DFT results

## Mo(110): cyclo[CH(CH₂CH₃)CH₂CH₂CH₂CH₂]* → cyclo[C(CH₂CH₃)CH₂CH₂CH₂CH₂]* + H*
r²SCAN+rVV10//rev-vdW-DF2 results
remark: not checked against measurements
reaction energy for separately adsorbed reactants and products: -0.40 eV

## bare Ru(0001), reaction OctPO3H2 → C8H18O3P* + H* (by O-H scission; OctPO3H2 = octylphosphonic acid), 1.57 nm² cell
rev-vdW-DF2//r²SCAN+rVV10 results
remark: not checked against measurements
reaction energy with the products still adsorbed, referenced to the separated reactants: -2.70 eV

## NH₃(ads) → NH₂(ads) + H(ads) on Ir(111) at a F precoverage of 13.6 nm⁻², slab cell with a surface area of 1.03 nm²
r²SCAN+rVV10//rev-vdW-DF2 results
remark: not checked against measurements
reaction energy for separately adsorbed reactants and products: 1.46 eV

## bare W(110), reaction Ru(EtCp)2 → Ru(EtCp)* + EtCp* (Ru(EtCp)2 = bis(ethylcyclopentadienyl)ruthenium) at a full inhibitor layer of pyridine (bound by pyridine → C5H4N* + ½ H2; 4.7 per nm²), less one molecule per cell,, 1.48 nm² cell
optB88-vdW//r²SCAN+rVV10 results
remark: not checked against measurements; a product has no bond to the surface, and might desorb; the inhibitors move aside, over an unknown barrier
reaction energy with the products still adsorbed, referenced to the separated reactants: -0.12 eV

## a-SiO₂ with 4.1 OH/nm², reaction O-SiH2(NHtBu)* + H2O → O-SiH2(OH)* + tBuNH2 (co-reactant's ligand exchange; following O-H* + SiH2(NHtBu)2 → O-SiH2(NHtBu)* + tBuNH2; the grafted Si is bonded to one O of the surface), in-plane supercell area 1.45 nm²
rev-vdW-DF2//r²SCAN+rVV10 results
remark: not checked against measurements; one patch of a glass that a learned potential made; the by-product is still bonded
reaction energy ΔE, separated reactants → adsorbed products (before desorption): -0.33 eV
energy cost of desorbing the gaseous product from the surface: 0.13 eV

## C2 dissociation (C2* → 2 C*) over Co(0001)
r²SCAN+rVV10//rev-vdW-DF2 results
remark: not checked against measurements
reaction energy for separately adsorbed reactants and products: 1.29 eV

## Al(CH₃)₃F(ads) → Al(CH₃)₂F(ads) + CH₃(ads) on Rh(111)
rev-vdW-DF2 results
remark: this method puts whole depositions too far uphill; a bond is so stretched that an adsorbate may be little more than its pieces; a pose with a barely broken bond is lower
reaction energy for separately adsorbed reactants and products: -1.49 eV